formula  case  functional  remark  result
freestanding (111) membrane of 5 cation layers taken from the rhombohedral R3 polymorph of HfO₂  indexed on a 5.1 × 5.1 × 5.1 Å cell, with 2 H2O taken up on each face per 44 Å² cell, faces named by its polarization as cut  r2SCAN+rVV10  not checked against measurements; the film left that phase as it relaxed, and what it became depends on the search  cation Bader charge averaged over cation layer 1 (layer 1 at the positive polar face) 2.66 e; cation Bader charge averaged over cation layer 2 (layer 1 at the positive polar face) 2.66 e; cation Bader charge averaged over cation layer 3 (layer 1 at the positive polar face) 2.66 e; cation Bader charge averaged over cation layer 4 (layer 1 at the positive polar face) 2.66 e; cation Bader charge averaged over cation layer 5 (layer 1 at the positive polar face) 2.66 e
clean molybdenum (110) surface  reaction MoCp2H2 → MoH(C5H5)2* + H* (MoCp2H2 = bis(cyclopentadienyl)dihydridomolybdenum) at a full inhibitor layer of (dimethylamino)trimethylsilane (bound by SiMe3(NMe2) → SiC5H14N* + ½ H2; 2.0 per nm²), in-plane cell area 1.54 nm²  r2SCAN+rVV10  not checked against measurements; the inhibitors move aside, over an unknown barrier  ΔE_rxn (separated reactants → adsorbed products) -1.81 eV